Simulation summary

We ran DFT (PBEsol) on Ba2NbZrO6 [P4/mmm] and found that its E_f is -3.17 eV/atom.
When WReS3Te [P3m1] is calculated with PBE+D3(BJ), the E_f is -0.40 eV/atom.
We ran LAK on CrB-type ThRh and found that its E_f is -1.03 eV/atom. When it is measured, the formation enthalpy is -232.6 kJ/mol (orthorhombic, 298 K).
When LiAlNBr [R3m] is calculated with PBE+D3(BJ), the E_f is -0.31 eV/atom.
When ordered Cd0.5Zn0.5WO4 [P2] is calculated with DFT (PBE), the E_f is -1.94 eV/atom.
When ZrTa5C6 [P2/m] is calculated with DFT (PBEsol), the E_f is -0.73 eV/atom.
We ran DFT (PBE) on Li2ZrTeO6 [R3] and found that its E_f is -2.13 eV/atom.
We ran MACE-MPA-0 (machine-learned potential) on Ca2TiRuO6 [I4/m] and found that its E_f is -2.61 eV/atom.